First-principles data

trigonal Ba₃AsPO₂Se₆ in P3m1 was studied in PBEsol (remark: doubtful: the cell and its end members may not have kept one structure), where its energy of mixing ΔE_mix (reference states: Ba₃P₂O₂Se₆ and Ba₃As₂O₂Se₆, both in space group P3̄m1) equals 1.589 meV per atom.